Calculated properties

DD-r²SCANH with spin-orbit coupling run on orthorhombic Ba2 H3 Lu1 O2 [Cccm, #66] finished: lowest direct band-to-band transition energy minus band gap in DD-r2SCANH = 0.20 eV
r²SCAN+rVV10 run on trigonal Br6 Mg3 Se8 W4 [P312, #149] finished: ρ = 6.27 g/cc, decomposition energy (negative if stable) = 15 meV atom⁻¹, E_coh per atom = 4.36 eV/atom
r2SCAN run on trigonal As1 H1 Si1(0001) slab [P3m1, #156] finished: γ_surf = 0.04 J/m²
r2SCAN run on tetragonal CaTiO3(211) slab [I4/mcm, #140] finished: γ_surf = 1.24 J/m²
r2SCAN run on hexagonal Sn3 Ti1 Y3 Zr1(11-22) slab [P-6c2, #188] finished: γ_surf = 1.25 J/m²
r²SCAN+U run on triclinic Ag1 Ca2 Cu6 O24 Pt7 [P-1, #2] finished: shear modulus = 82 GPa, elastic modulus = 217 GPa
HSE06 run on monoclinic Ca5 Mg4 O24 V6 [C2, #5] finished: average volume per atom = 13.0 A^3/atom
r2SCAN run on triclinic Hf4 O16 Sb1 Zr3(212) slab [P1, #1] finished: γ_surf = 1.23 J/m²
r2SCAN run on InAl2N3 [P61] finished: average volume per atom = 11.9 A^3/atom
r2SCAN run on tetragonal ordered Mg0.5Hg0.25Cd0.25S(102) slab [I-42m, #121] (remark: on (102), next to Cd and S) finished: r2SCAN H2* dissociation barrier = 1.20 eV, r2SCAN H2(g) dissociative chemisorption barrier = 1.06 eV, H2 dissociated-state energy with the fragments next to each other (r2SCAN meta-GGA) = 0.73 eV, H2 dissociation TS energy (r2SCAN) = 1.06 eV
r2SCAN run on trigonal B8 F1 Mg2 Sc6 [P3m1, #156] finished: weighted surface energy of the Wulff shape = 0.97 J/m², dominant facet family's share of the equilibrium crystal shape (ECS) area = 63 %, equilibrium crystal shape (ECS) flatness = 3.94, elongation of the Wulff polyhedron = 1, sphericity of the equilibrium crystal shape = 0.69, formation energy E_f of 5 nm NPs = -0.809 eV/atom
r²SCAN+rVV10 run on monoclinic Ca2 Na1 Te4 Y1 [P2/m, #10] finished: average volume per atom = 31.2 A^3/atom